Simulation summary

Q: What does r2SCAN on HSE06 geometries give for Al on Si's site next to interstitial Fe in diamond cubic Si [Fd-3m] (charge 0, spin 3/2, about Cs symmetry, nucleus: Si with 4 Si at 2.32 to 2.35 Å, 4.82 Å from the atom with the most spin)?
A: The N↑ − N↓ in the atom's Voronoi cell is 0.033 electrons.

Task: estimate the r2SCAN on HSE06 geometries result for the N_C-Va_Si complex in 4H-SiC [P6₃mc] (4H polytype, charge -1, spin 1, on the hexagonal site of C and the quasi-cubic site of Si, about Cs symmetry, nucleus: Si with 4 C at 1.82 to 1.92 Å, 3.67 Å from the atom with the most spin).
Answer: N↑ − N↓ in the atom's Voronoi cell 0.001 electrons